Simulation summary

Q: What does r²SCAN+rVV10 give for Na2Sc2NpSe6 in C2/m, No. 12?
A: The average net Bader charge per Na atom is 0.86 e, the average net Bader charge per Sc atom is 1.81 e, the average net Bader charge per Np atom is 1.90 e and the average net Bader charge per Se atom is -1.21 e.

Task: estimate the r2SCAN result for Hf4C2BiSb in P-6m2, No. 187.
Answer: average net Bader charge per Hf atom 1.67 e, average net Bader charge per C atom -2.30 e, average net Bader charge per Bi atom -0.96 e and average net Bader charge per Sb atom -1.13 e

Task: estimate the r2SCAN result for D022-scandium trialuminide.
Answer: average net Bader charge per Sc atom 1.31 e and average net Bader charge per Al atom -0.44 e

Q: What does r²SCAN+rVV10 give for C14H12CdO8S in P2/c, No. 13?
A: The average net Bader charge per Cd atom is 1.40 e, the average net Bader charge per H atom is 0.29 e, the average net Bader charge per C atom is 0.20 e, the average net Bader charge per O atom is -1.29 e and the average net Bader charge per S atom is 2.66 e.

Q: What does r2SCAN give for MgF2 (magnesium fluoride) in I4_1/amd, No. 141?
A: The average net Bader charge per Mg atom is 1.80 e and the average net Bader charge per F atom is -0.90 e.

Q: What does r2SCAN give for Fe3GaAs in P-6m2, No. 187?
A: The average net Bader charge per Fe atom is 0.22 e, the average net Bader charge per Ga atom is 0.03 e and the average net Bader charge per As atom is -0.70 e.

Task: estimate the r2SCAN result for SrY2S4 in I-42d, No. 122.
Answer: average net Bader charge per Sr atom 1.51 e, average net Bader charge per Y atom 2.03 e and average net Bader charge per S atom -1.39 e

Q: What does r2SCAN give for Ba6GaSi2 in Immm, No. 71?
A: The average net Bader charge per Ba atom is 0.90 e, the average net Bader charge per Ga atom is -1.96 e and the average net Bader charge per Si atom is -1.62 e.

Q: What does r2SCAN give for YRh6Sb4 in P-6m2, No. 187?
A: The average net Bader charge per Y atom is 1.77 e, the average net Bader charge per Rh atom is -0.50 e and the average net Bader charge per Sb atom is 0.31 e.

Task: estimate the r²SCAN+rVV10 result for GeSe2 (germanium diselenide) in Ibam, No. 72.
Answer: average net Bader charge per Ge atom 1.05 e and average net Bader charge per Se atom -0.52 e

Task: estimate the r2SCAN result for RbNa2BO3 in Pmmn, No. 59.
Answer: average net Bader charge per Rb atom 0.83 e, average net Bader charge per Na atom 0.87 e, average net Bader charge per B atom 2.37 e and average net Bader charge per O atom -1.64 e

Task: estimate the r2SCAN result for Sc3PdAl12 in P4/mmm.
Answer: average net Bader charge per Sc atom 1.26 e, average net Bader charge per Pd atom -1.84 e and average net Bader charge per Al atom -0.16 e

Q: What does r2SCAN give for Cu3Au7Al2 in P-1, No. 2?
A: The average net Bader charge per Cu atom is 0.27 e, the average net Bader charge per Au atom is -0.66 e and the average net Bader charge per Al atom is 1.90 e.

Q: What does r²SCAN+rVV10 give for YTa6Cl18 in R-3, No. 148?
A: The average net Bader charge per Y atom is 2.19 e, the average net Bader charge per Ta atom is 1.51 e and the average net Bader charge per Cl atom is -0.62 e.

Task: estimate the r2SCAN result for Mg9Sn5 in R-3, No. 148.
Answer: average net Bader charge per Mg atom 1.49 e and average net Bader charge per Sn atom -2.68 e

Q: What does r2SCAN give for Na3PaNp2S6 in C2/m, No. 12?
A: The average net Bader charge per Na atom is 0.87 e, the average net Bader charge per Pa atom is 2.10 e, the average net Bader charge per Np atom is 1.79 e and the average net Bader charge per S atom is -1.38 e.

Q: What does r2SCAN give for YAl6 in P4/nbm, No. 125?
A: The average net Bader charge per Y atom is 1.50 e and the average net Bader charge per Al atom is -0.15 e.

Q: What does r²SCAN+rVV10 give for Tl2HfSe3 in P21/m?
A: The average net Bader charge per Tl atom is 0.55 e, the average net Bader charge per Hf atom is 2.08 e and the average net Bader charge per Se atom is -1.06 e.

Q: What does r2SCAN give for Sc4Pd7Ga6 in Im-3m?
A: The average net Bader charge per Sc atom is 1.65 e, the average net Bader charge per Pd atom is -0.96 e and the average net Bader charge per Ga atom is 0.02 e.

Task: estimate the r²SCAN+rVV10 result for Ba2GaTiS5 in Cmc2_1, No. 36.
Answer: average net Bader charge per Ba atom 1.48 e, average net Bader charge per Ga atom 1.29 e, average net Bader charge per Ti atom 1.70 e and average net Bader charge per S atom -1.19 e

Q: What does r²SCAN+rVV10 give for CsTi2Br9 in P2/c?
A: The average net Bader charge per Cs atom is 0.87 e, the average net Bader charge per Ti atom is 1.92 e and the average net Bader charge per Br atom is -0.52 e.

Task: estimate the r²SCAN+U result for SrLaMnSbO6 in Pc, No. 7.
Answer: average net Bader charge per Sr atom 1.62 e, average net Bader charge per La atom 2.17 e, average net Bader charge per Mn atom 1.56 e, average net Bader charge per Sb atom 3.00 e and average net Bader charge per O atom -1.39 e

Q: What does r²SCAN+rVV10 give for Sr8PdBi5 in I-4, No. 82?
A: The average net Bader charge per Sr atom is 1.35 e, the average net Bader charge per Pd atom is -1.53 e and the average net Bader charge per Bi atom is -1.86 e.

Task: estimate the r²SCAN+rVV10 result for C13H18N8 in P-1, No. 2.
Answer: average net Bader charge per C atom 0.59 e, average net Bader charge per H atom 0.10 e and average net Bader charge per N atom -1.19 e

Q: What does r2SCAN give for Sr2IrZn in Amm2, No. 38?
A: The average net Bader charge per Sr atom is 1.27 e, the average net Bader charge per Ir atom is -1.93 e and the average net Bader charge per Zn atom is -0.62 e.

Q: What does r²SCAN+rVV10 give for Cs3AsO3S in P2_1/m, No. 11?
A: The average net Bader charge per Cs atom is 0.84 e, the average net Bader charge per As atom is 2.39 e, the average net Bader charge per O atom is -1.30 e and the average net Bader charge per S atom is -1.03 e.

Q: What does r2SCAN give for β-K2SO4-type cesium selenate in Pnma, No. 62?
A: The average net Bader charge per Cs atom is 0.90 e, the average net Bader charge per Se atom is 2.91 e and the average net Bader charge per O atom is -1.18 e.

Q: What does r²SCAN+rVV10 give for C10H26IKN2O6 in P-1?
A: The average net Bader charge per K atom is 0.90 e, the average net Bader charge per C atom is 0.53 e, the average net Bader charge per O atom is -1.28 e, the average net Bader charge per N atom is -1.04 e, the average net Bader charge per H atom is 0.16 e and the average net Bader charge per I atom is -0.73 e.

Task: estimate the r2SCAN result for CaPtTeO6 in P-31c, No. 163.
Answer: average net Bader charge per Ca atom 1.68 e, average net Bader charge per Pt atom 1.65 e, average net Bader charge per Te atom 3.35 e and average net Bader charge per O atom -1.11 e

Task: estimate the r2SCAN result for Mg11Rh2 in I-43m, No. 217.
Answer: average net Bader charge per Mg atom 1.21 e and average net Bader charge per Rh atom -6.49 e

Task: estimate the r²SCAN+rVV10 result for FrP in P2_12_12_1, No. 19.
Answer: average net Bader charge per Fr atom 0.71 e and average net Bader charge per P atom -0.71 e

Task: estimate the r²SCAN+U result for RbCuFe(PO4)2 in P2_1/c, No. 14.
Answer: average net Bader charge per Rb atom 0.90 e, average net Bader charge per Cu atom 1.27 e, average net Bader charge per Fe atom 2.07 e, average net Bader charge per P atom 3.87 e and average net Bader charge per O atom -1.50 e